Computed values

compound & space group & system & theory & remark & result \\
\hline
pristine Ir(111) & - & S atom (in F3S; bonded to 3 F, and to 3 Ir of the surface) of reacted SF4 (split into F3S (on Ir) and F (on Ir)), adsorbed at a surface density of 0.98 × 10¹⁴ per cm² & r2SCAN on r2SCAN+rVV10 geometries & other products may be lower & ground-state q_Bader(S) 1.68 e; final-state partial charge on S from Bader analysis, including the charge of the core hole 1.03 e; change in adsorbate Bader electron population from the ground state to the core-hole state (overestimates electron transfer) 1.14 \\
(2×1)-reconstructed Si(100) surface with one Si–OH and one Si–H per dimer, all Si–OH on the same side of the row & - & S atom (in F4S, which has no bond to the surface; bonded to 4 F) of reacted SF6 (split into F4S (with no bond to the surface) and 2 × F (on Si)), adsorbed at a surface density of 0.85 × 10¹⁴ per cm² & r2SCAN on r2SCAN+rVV10 geometries & other products may be lower; less sure, as electrons probably drifted into a level that the hole pulls down; a charge-transfer final state, so the main line may lie higher & final-state partial charge on S from Bader analysis, including the charge of the core hole 2.03 e; change in adsorbate Bader electron population from the ground state to the core-hole state (overestimates electron transfer) 0.63 \\
W & No. 229 & S at a vacancy trap site, nearest neighbors of S: 9 W & r²SCAN & - & q_Bader(S) -0.96 e; Bader atomic volume of sulfur 15.5 Å^3 \\